Calculated properties

## Si dangling bond back-bonded to three N atoms near the interface of Si3N4 on the polar faces of GaN, 1.0 Å into the amorphous Si3N4 from interface 2, the N face, (000-1), of GaN against Si3N4, total charge 0, reaction: Si-H + NH3 → Si-NH2 + H2
HSE06 hybrid DFT results
remark: one path at one site in one model; not checked against measurements
Ea (forward): 2.12 eV
activation energy for the reverse reaction, Ea,r: 1.24 eV
ΔE = E_final − E_initial: 0.88 eV

## V_O defect in the vicinity of the interface between HfO2/SiO2 and Si0.75Ge0.25(001) coherently strained to Si, 1.2 Å into the amorphous SiO2 from interface 1, the upper (001) face of Si0.75Ge0.25 against SiO2, total charge 0, reaction: Si-Si + H2 → Si-H + H-Si
HISS results
remark: one path at one site in one model; not checked against measurements
Ea (forward): 2.12 eV
activation energy for the reverse reaction, Ea,r: 3.73 eV
ΔE = E_final − E_initial: -1.61 eV

## Si dangling bond (three O back bonds) near the SiO2/Si(001) interface (model 3), 3.6 Å into the amorphous SiO2 from interface 2, total charge 0, reaction: Si• + H2 → Si-H + H
RPBE results
remark: one path at one site in one model; the same calculation in HSE06 missed its lab check
Ea (forward): 0.55 eV
activation energy for the reverse reaction, Ea,r: 0.00 eV
ΔE = E_final − E_initial: 0.55 eV

## threefold-coordinated Ge atom with one dangling bond and three Ge neighbours, near the interface between Al2O3 and Ge(001), 0.6 Å into the Ge from interface 2, the lower (001) face of Ge against Al2O3, total charge +1, reaction: Ge-H + H in a bond of the channel → bare Ge + H2
HSE06 hybrid DFT results
remark: one path at one site in one model; an end point may not be fully relaxed; more than one step, with one saddle converged; the path dips below its start; the reactants have a lower arrangement; not checked against measurements
Ea (forward): 0.74 eV

## an Al dangling bond (backed by three N) near the interface of Si3N4 on the polar faces of Al0.25Ga0.75N, 0.7 Å into the Al0.25Ga0.75N from interface 1, the metal face, (0001), of Al0.25Ga0.75N against Si3N4, total charge 0, reaction: Al-H + H′2 → Al-H′ + HH′
r2SCAN meta-GGA results
remark: one path at one site in one model; more than one step, with one saddle converged; not checked against measurements
Ea (forward): 0.95 eV
activation energy for the reverse reaction, Ea,r: 0.95 eV

## a regular Si-O bond near the interface of Si4O5N2 on Si(001), 0.7 Å into the Si from interface 1, total charge 0, reaction: Si-O + HF → Si-F + H-O
RPBE results
remark: one path at one site in one model; not checked against measurements
Ea (forward): 0.40 eV
activation energy for the reverse reaction, Ea,r: 1.29 eV
ΔE = E_final − E_initial: -0.89 eV

## a regular Ge-Ge bond near the interface of GeO2 on Ge(001), 1.1 Å into the Ge from interface 1, total charge 0, reaction: Ge-Ge + H2O → Ge-OH + H-Ge
r²SCAN+rVV10 results
remark: one path at one site in one model; an end point may not be fully relaxed; not checked against measurements
Ea (forward): 2.49 eV
activation energy for the reverse reaction, Ea,r: 0.97 eV
ΔE = E_final − E_initial: 1.52 eV

## near-interface Si dangling bond with two C and one N back-bonds at nitrided SiO2 on 4H-SiC(11-20), 0.6 Å into the 4H-SiC from interface 1, total charge +1, reaction: Si-H + H in a bond of the channel → bare Si + H2
HSE06 hybrid DFT results
remark: one path at one site in one model; the bonds that change differ from those named; this method missed its lab check
Ea (forward): 0.82 eV
activation energy for the reverse reaction, Ea,r: 1.00 eV
ΔE = E_final − E_initial: -0.18 eV

## threefold-coordinated Si atom with one dangling bond and three Si neighbours, near the interface between HfO2 and Si(001), 0.6 Å into the Si from interface 1, the upper (001) face of Si against HfO2, total charge +1, reaction: Si-H + H in a bond of the channel → bare Si + H2
r2SCAN meta-GGA results
remark: one path at one site in one model; the same calculation in HSE06 missed its lab check
Ea (forward): 2.38 eV
activation energy for the reverse reaction, Ea,r: 1.75 eV
ΔE = E_final − E_initial: 0.62 eV

## silicon dangling bond with three silicon back bonds near the interface of HfO2 on SiO2/Si(001), 0.4 Å into the Si from interface 1, the upper (001) face of Si against SiO2, total charge 0, reaction: Si-H → bare Si + H in a nearby bond
HSE06 hybrid DFT results
remark: one path at one site in one model; this method missed its lab check
Ea (forward): 2.53 eV

## Ga DB backed by three N atoms near the Al0.25Ga0.75N(0001)/Al2O3 interface, 0.9 Å into the Al0.25Ga0.75N from interface 1, the Ga face, (0001), of Al0.25Ga0.75N against Al2O3, total charge 0, reaction: Ga-H + HF → Ga-F + H2
HISS results
remark: one path at one site in one model; an end point may not be fully relaxed; not checked against measurements
Ea (forward): 0.33 eV

## undercoordinated In with one dangling bond, two bonds to As and one to O near the interface of HfO2-capped, In-terminated InAs(001), 0.3 Å into the InAs from interface 1, the upper cation-terminated (001) face of InAs against HfO2, total charge +1, reaction: In-H + H on an anion → bare In + H2
HISS results
remark: one path at one site in one model; an end point may not be fully relaxed; not checked against measurements
Ea (forward): 0.95 eV

## oxygen vacancy near the a-HfO2/a-InGaZnO4 interface, 1.5 Å into the amorphous HfO2 from interface 2, total charge +2, reaction: among the atoms of H in the O vacancy + H on a nearby anion, a step that breaks Hf-O, Hf-O, Hf-O and O-H and forms Hf-O, Hf-O and O-H
HSE06 hybrid DFT results
remark: one path at one site in one model; a more direct path may be much lower; not checked against measurements
Ea (forward): 1.49 eV
activation energy for the reverse reaction, Ea,r: 1.46 eV

## threefold-coordinated Ge atom with one dangling bond and three Ge neighbours, near the interface between HfO2 and Ge(001), 0.7 Å into the Ge from interface 2, the lower (001) face of Ge against HfO2, total charge 0, reaction: Ge• + H2 → Ge-H + H
r²SCAN+rVV10 results
remark: one path at one site in one model; the released atom ends up bonded, not free; an end point may not be fully relaxed; more than one step, with one saddle converged; not checked against measurements
Ea (forward): 0.87 eV

## regular Si–O bond near the a-SiO2/a-InGaZnO4 interface (model 2), 2.1 Å into the amorphous SiO2 from interface 1, total charge 0, reaction: Si-O + HF → Si-F + H-O
HSE06 hybrid DFT results
remark: one path at one site in one model; may include a change elsewhere in the stack; not checked against measurements
Ea (forward): 1.89 eV
activation energy for the reverse reaction, Ea,r: 0.79 eV
ΔE = E_final − E_initial: 1.10 eV

## AsGaIn≡As• defect near the interface of Al2O3 on As-ended In0.5Ga0.5As(001), 1.4 Å into the In0.5Ga0.5As from interface 2, the lower As-terminated (001) face of In0.5Ga0.5As against Al2O3, total charge 0, reaction: among the atoms of As• + HCl, a step that breaks As-H and forms As-H
HISS results
remark: one path at one site in one model; a more direct path may be much lower; the dangling bond's spin starts on another atom; not checked against measurements
Ea (forward): 1.67 eV
activation energy for the reverse reaction, Ea,r: 1.69 eV

## oxygen vacancy near the a-HfO2/a-Al2O3 interface, 0.9 Å into the amorphous HfO2 from interface 1, total charge +2, reaction: H in the O vacancy + H on a nearby anion → the vacancy + H2
r2SCAN meta-GGA results
remark: one path at one site in one model; may include a change elsewhere in the stack; not checked against measurements
Ea (forward): 1.10 eV

## regular arsenic-arsenic bond near the interface of Al2O3 with the arsenic-terminated (001) face of GaAs, 1.0 Å into the GaAs from interface 1, the upper As-terminated (001) face of GaAs against Al2O3, total charge 0, reaction: As-As + H2 → As-H + H-As
RPBE results
remark: one path at one site in one model; not checked against measurements
Ea (forward): 1.33 eV
activation energy for the reverse reaction, Ea,r: 0.79 eV
ΔE = E_final − E_initial: 0.54 eV

## threefold-coordinated Ge with two Si and one Ge neighbours and an unpaired dangling bond, near SiO2 on relaxed Si0.5Ge0.5(001), 0.9 Å into the Si0.5Ge0.5 from interface 1, total charge +1, reaction: Ge-H + H on an anion → bare Ge + H2
HISS results
remark: one path at one site in one model; the reactants have a lower arrangement; the same calculation in HSE06 missed its lab check
Ea (forward): 0.79 eV
ΔE = E_final − E_initial: 0.17 eV

## an O vacancy near the interface of amorphous HfO2 on amorphous SiO2, 1.5 Å into the amorphous SiO2 from interface 1, total charge 0, reaction: the O vacancy + H2 → 2 H on its cations
RPBE results
remark: one path at one site in one model; the H2 is bound to the site; not checked against measurements
Ea (forward): 0.20 eV
activation energy for the reverse reaction, Ea,r: 0.77 eV
ΔE = E_final − E_initial: -0.58 eV

## ordinary oxygen site in the vicinity of the interface of amorphous Al2O3 on amorphous InGaZn4O7, 1.0 Å into the amorphous InGaZn4O7 from interface 1, total charge +1, reaction: among the atoms of O-H, a step that breaks Zn-O and O-H and forms In-O and O-H
HISS results
remark: one path at one site in one model; a more direct path may be much lower; not checked against measurements
Ea (forward): 0.86 eV
activation energy for the reverse reaction, Ea,r: 0.08 eV

## normal In-O bond near the interface of a-HfO2 on a-InGaZn4O7, 0.7 Å into the amorphous InGaZn4O7 from interface 2, total charge 0, reaction: In-O + H2 → In-H + H-O
HISS results
remark: one path at one site in one model; not checked against measurements
Ea (forward): 1.57 eV
activation energy for the reverse reaction, Ea,r: 1.59 eV
ΔE = E_final − E_initial: -0.02 eV

## •Si≡SiO2 dangling-bond center close to the interface between SiO2 and (110)-oriented Si0.75Ge0.25 biaxially strained to Si, 1.4 Å into the amorphous SiO2 from interface 1, total charge 0, reaction: Si-H + HF → Si-F + H2
HSE06 hybrid DFT results
remark: one path at one site in one model; not checked against measurements
Ea (forward): 1.55 eV

## an O vacancy near the interface of amorphous ZrO2 on amorphous SiO2, 0.3 Å into the amorphous ZrO2 from interface 1, total charge 0, reaction: the O vacancy + H2 → 2 H on its cations
r²SCAN+rVV10 results
remark: one path at one site in one model; the H2 is bound to the site; may include a change elsewhere in the stack; the reactants have a lower arrangement; not checked against measurements
Ea (forward): 0.12 eV
ΔE = E_final − E_initial: -1.16 eV